r2SCAN meta-GGA predicts that monoclinic As2BeMn6Nb6Si3 (P21/m) has a volume of 14 A^3/atom. r2SCAN meta-GGA gives cubic LiPd7 (Fm-3m) a volume of 15 A^3/atom.